Computed values

At the DFT-r2SCAN level, 1:2 ordered perovskite barium calcium niobate shows a bulk modulus of 130 GPa.

At the DFT-r2SCAN level, Sc2ZnN (space group Cmcm, orthorhombic) shows a bulk modulus of 115 GPa.

At the DFT-r2SCAN level, LaMg2Rh (space group Cmcm, orthorhombic) shows a bulk modulus of 52 GPa.

According to DFT-r2SCAN, ZrTiZnIn (space group P4mm, tetragonal) has a bulk modulus of 103 GPa.

According to DFT-r2SCAN, ordered Zr2In0.5Al0.5C (space group P-6m2, hexagonal) has a bulk modulus of 129 GPa.

According to DFT-r2SCAN, Ba(ClO4)2 (space group Fddd) has a bulk modulus of 40 GPa.

At the DFT-r2SCAN level, ordered Hf0.5Ti0.5Zn2 (space group Pmmm, orthorhombic) shows a bulk modulus of 116 GPa.

At the DFT-r2SCAN level, LaFeSn2 (space group P-1, triclinic) shows a bulk modulus of 67 GPa.